Au6InSb [I4/mmm] was studied in HISS, where its theoretical bandgap equals 0.00 eV.
Within HSE06 hybrid DFT, scandium(III) selenide (Sc2Se3) [Immm] is found to have a theoretical bandgap of 1.32 eV. Measurements on Sc2Se3 (Fddd) find a band gap of 2.13 eV.
Within PBEsol+D3(BJ), CsCdSb [P63mc] (remark: doubtful: the gap is so narrow that the bands may be crossed or inverted) is found to have a theoretical bandgap of 0.03 eV.
CeLi2In [P4/mmm] (+1.5% shear strain between [001] and [100]) was studied in MS0 (remark: doubtful: the cell isn't fully relaxed), where its theoretical bandgap equals 0.00 eV.
ordered CdSn0.5Ge0.5P2 [C2] was studied in HSEsol, where its theoretical bandgap equals 1.42 eV.
manganese ditelluride (MnTe2) [R-3m] was studied in HSE06 hybrid DFT, where its theoretical bandgap equals 0.00 eV.
Within GW (G₀W₀@HSE06), Al2Ge2O7 [C2/m] (at 9 GPa) is found to have a theoretical bandgap of 7.57 eV.
Within HSEsol, ordered WS0.5SeTe0.5 [P3m1] (+1.6% biaxial strain in the (0001) plane) is found to have a theoretical bandgap of 0.75 eV.
C2N2Te3 [Pnma] (+3.6% biaxial strain in the (100) plane) was studied in DFT-LDA, where its theoretical bandgap equals 1.40 eV.
Sc3TiO [Pm-3m] was studied in HSE06 hybrid DFT (remark: not the ground state), where its theoretical bandgap equals 0.00 eV.
Within optPBE-vdW, Ir3PdNi4 [Pmm2] is found to have a theoretical bandgap of 0.00 eV.
Within HSE06+D3(BJ), C28H12F4N4O2S2 [P-1] (at 2 GPa) is found to have a theoretical bandgap of 0.76 eV.
Within HSE06 hybrid DFT, molybdenum monocarbide (MoC) [P63/mmc] (on the lattice of MoN) is found to have a theoretical bandgap of 0.00 eV. In the lab, unstrained MoC (NaCl type, Fm-3m) shows a band gap of 0 eV (a metal, no gap).
YScCu2O4 [P-3m1] was studied in HSE06 hybrid DFT, where its theoretical bandgap equals 3.94 eV.
Within HSE06+D3(BJ), C3H3BrN2O3 [P21/m] is found to have a theoretical bandgap of 4.20 eV.
Within r2SCAN meta-GGA, Ni2PdCu6Sn3 [Imm2] (at 20 GPa) is found to have a theoretical bandgap of 0.00 eV.
Within HSE06 hybrid DFT, Pd3Ag2Sb [Cmmm] is found to have a theoretical bandgap of 0.00 eV.
ZnTe [R3m] was studied in M05, where its theoretical bandgap equals 2.97 eV. Experiment gives ZnTe (F-43m) a band gap of 2.28 eV (298 K).
Mg4Hg2STe5 [P3m1] (at 2 GPa) was studied in HSE06 hybrid DFT, where its theoretical bandgap equals 0.00 eV.
C7H8S [P21] (+3.6% biaxial strain in the (010) plane) was studied in HSE06+D3(BJ), where its theoretical bandgap equals 4.70 eV.
Within PBE0, TiSiO4 [Cmmm] is found to have a theoretical bandgap of 3.34 eV.
Ir7RhNi2 [P3m1] (+3% uniaxial strain along [0001], other dimensions held) was studied in HSE06 hybrid DFT, where its theoretical bandgap equals 0.00 eV.
Within PBE0, Cs2Na2HfSe4 [C222] is found to have a theoretical bandgap of 4.07 eV.
Within AM05, ordered Hf0.5Zr0.5Mo3N4 [Fmmm] is found to have a theoretical bandgap of 0.00 eV.